- Mg₈Pt₂Ag (space group Imm2): r²SCAN real part ε_1 of the complex permittivity for 633 nm light -15, ε″(633 nm) 17
- Ni₃Cu (space group P-6m2): r²SCAN real part ε_1 of the complex permittivity for 633 nm light -14, ε″(633 nm) 25